DFT results

- a-InGaZnO (In:Ga:Zn = 1:2:1), O atom (bonded to 2 Ga and 1 Zn; to 3 Ga and 1 Zn without the defect; 2.49 Å from the defect) at an O vacancy holding one H (charge +1; as H on metal; the missing O was bonded to 1 In, 2 Ga and 1 Zn; nearest metals Ga at 1.8 Å, Ga at 2.1 Å, In at 2.2 Å, Zn at 2.4 Å and Zn at 3.6 Å): LAK on r2SCAN geometries (remark: such values missed their lab check; a learned potential made the glass) electric quadrupole coupling constant C_Q of the O-17 nucleus -5.33 MHz
- a-InGaZnO (In:Ga:Zn = 3:1:1), O atom (bonded to 4 In; 2.53 Å from the defect) at an O vacancy holding one H (charge -1; as H on metal; the missing O was bonded to 2 In and 1 Zn; nearest metals Ga at 1.1 Å, Zn at 1.8 Å, Zn at 2.0 Å, In at 3.3 Å and Zn at 3.4 Å): LAK on r2SCAN geometries (remark: such values missed their lab check; a learned potential made the glass; it may ionize in a larger cell; metals trap two of the electrons, and in HSE06 such forms are almost never as stable as charge +1) electric quadrupole coupling constant C_Q of the O-17 nucleus 1.86 MHz
- low-density a-InGaZnO$_4$ (ρ = 5.24 g/cm³), O atom (bonded to 2 In and 1 Ga at 1.82 to 2.24 Å), non-defective cell, melt-quench realization 4: r²SCAN (remark: such values missed their lab check; a learned potential made the glass) electric quadrupole coupling constant C_Q of the O-17 nucleus 5.29 MHz, EFG tensor asymmetry 0.64
- In-Zn-O in the amorphous phase (In:Zn at. ratio 2:1), O atom (bonded to 4 In at 2.13 to 2.26 Å), non-defective cell, melt-quench realization 2: r²SCAN (remark: such values missed their lab check; a learned potential made the glass) electric quadrupole coupling constant C_Q of the O-17 nucleus 4.22 MHz, EFG tensor asymmetry 0.51